Simulation summary

Formula; Space group; Functional; Remark; Result; measured
V4Co5As5; I-4; r²SCAN; -; volume per atom 14.3 Å3/atom; -
VMoIr6; P-6m2; r²SCAN; -; theoretical band gap 0.00 eV; -
V6O7F5; P1; r2SCAN+U; -; "nearest-neighbour V–O distance 1.75 Å; nearest-neighbour V–F distance 2.01 Å"; -
Sc2AgSn4; I4/mmm; r²SCAN; -; "energy width ΔE of the hyperbolic window 0.00 eV; average interband ε₂ between 800 and 2500 nm 29"; -
Zn6GaAl5; Cmmm; r²SCAN; -; "wavelength at the reflectance minimum 650 nm; minimum reflectance of the dip 72 %"; -
Ca5Cd3; P4/mmm; r²SCAN; -; nearest-neighbour Ca–Cd distance 3.27 Å; -
Sc3Ge5; Fdd2; r²SCAN; -; "reflectivity at 450 nm 54 %; reflectivity at 550 nm 55 %; reflectivity at 633 nm 55 %; reflectivity at 650 nm 55 %"; -
Ti6IrPt; Pm-3; r²SCAN; -; magnetization M 0.10 μB/atom; -
Nb3Mn2Ru; P4/mmm; r²SCAN; -; "EFG Vzz (Mn) 0.00 ×10²¹ V/m²; EFG Vzz (Ru) 0.84 ×10²¹ V/m²; electric field gradient asymmetry η at the ruthenium nucleus 0.00; size of the Ru NMR quadrupolar coupling CQ 9.38 MHz; highest-frequency Ru NQR line 2.81 MHz"; -
TaPd6Au; P4/mmm; r²SCAN; metallic, and in good metals electrons carry most of the heat; "K/G 2.72; compressional wave velocity 4.57 km/s; transverse wave speed cT 2.27 km/s; average sound velocity 2.55 km/s; Debye temperature (ΘD) 305 K; κL,min 0.82 W m⁻¹ K⁻¹"; -
C9H3Co2FO6; C2/c; r2SCAN+rVV10; -; mean Co spin magnetic moment including the spin polarization it induces 3 μB; -
Ca3Ni6RuB2; R-3m; r²SCAN; -; formation energy -0.26 eV atom⁻¹; -
ZrAgZn14; Amm2; r²SCAN; -; "mean Bader effective charge QB of Zr 1.30 e; mean Bader effective charge QB of Ag -0.43 e; mean Bader effective charge QB of Zn -0.06 e"; -
KTl2Zn2F7; I4/mmm; r2SCAN shifted to the HSE06 gap; -; "photon energy at which the direct absorption coefficient reaches 1 μm⁻¹ 5.10 eV; theoretical onset–gap separation (E_onset − E_gap) 0.00 eV; photon energy at which the direct absorption coefficient reaches 10 μm⁻¹ 5.13 eV; direct-transition absorption coefficient α(589 nm) 0.00 per μm; ideal solar conversion efficiency of a 0.5 micron thick PV cell without phonon-assisted absorption 0.0 %"; -
Rh2HfGa; Fm-3m; r²SCAN; -; "PDOS(EF) of rhodium 4d orbitals per eV per atom of Rh 0.81; PDOS(EF) of hafnium 5d orbitals per eV per atom of Hf 0.46; PDOS(EF) of gallium 4s orbitals per eV per atom of Ga 0.026; PDOS(EF) of gallium 4p orbitals per eV per atom of Ga 0.45"; -
VO2; P2_1/c; r2SCAN+U shifted to the HSE06 gap; -; "refractive index n at 31° from [100] (λ = 589 nm) 2.99; refractive index along the b axis at 589 nm 3.26; refractive index at 31° from [001] at a wavelength of 589 nm 3.69"; VO2 (phase not stated): refractive index 2.03 (at 1550 nm, metallic phase, above transition)
CaPdIn4; Pmma; r²SCAN; -; "4d orbital population per Pd atom (occupied states) 9.3; centroid of the occupied Pd 4d PDOS (EF = 0) -3.77 eV; 5s orbital population per In atom (occupied states) 1.2; centroid of the occupied In 5s PDOS (EF = 0) -5.76 eV; 5p orbital population per In atom (occupied states) 2.2; centroid of the occupied In 5p PDOS (EF = 0) -3.32 eV"; -
CsCaCrCl6; P312; r2SCAN+U+rVV10; -; "energy above the convex hull 57 meV/atom; D_calc 2.50 g/cm³"; -
tetragonal BaMoO4; -; r2SCAN shifted to the HSE06 gap; -; "photon energy at which the direct absorption coefficient reaches 1 μm⁻¹ 5.69 eV; theoretical onset–gap separation (E_onset − E_gap) 0.10 eV; photon energy at which the direct absorption coefficient reaches 10 μm⁻¹ 5.82 eV; direct-transition absorption coefficient α(589 nm) 0.00 per μm; ideal solar conversion efficiency of a 0.5 micron thick PV cell without phonon-assisted absorption 0.0 %"; -
La2Ag2In; P4/mbm; r²SCAN; -; "real relative permittivity (n² − k²) at 633 nm -3.0; optical dielectric constant (imaginary part, 633 nm) 17"; -
C20H14O2; P-1; r2SCAN+rVV10 shifted to the HSE06 gap; -; "refractive index at 589 nm in a direction 53° from the b axis 1.61; refractive index at 51° from [001] at a wavelength of 589 nm 2.02; refractive index at 40° from [001] at a wavelength of 589 nm 2.11"; -
Rb2US3; C2/m; HSE; -; theoretical band gap 2.58 eV; -
Pb2FePuO8; Cmmm; r²SCAN; -; CBM effective mass 2.30 mₑ; -
YAgAuZn; F-43m; r²SCAN; -; theoretical band gap 0.00 eV; -